Calculated properties

1. the reaction Hf(HBr)(NH)Br2* → Hf(NH)Br2* + HBr* on Hf/N-terminated HfN(100): rev-vdW-DF2 (remark: freeing the products takes more than this barrier; a reactant or product has no intact minimum; further bonds break past the saddle) length of the breaking Hf-Br bond in the transition state 3.84 angstrom, magnitude of the TS imaginary frequency with the slab atoms held fixed 36 cm-1, net atomic Bader charges summed over the adsorbate in the transition state -0.69 e, E_ZPE(TS) − E_ZPE(IS) 0.02 eV